{"formula": "Σ3 (111) symmetric tilt grain boundary about the [1-10] axis in CsCl-type NiAl, with P substituting for Ni", "case": "1.76 solute atoms per nm²", "xc": "DFT (r2SCAN)", "minimum P-Ni distance [Å]": 2.13, "minimum P-Al distance [Å]": 2.52, "Bader charge on the phosphorus solute [e]": -1.84, "expansion normal to the boundary relative to the clean boundary [Å]": 0.04}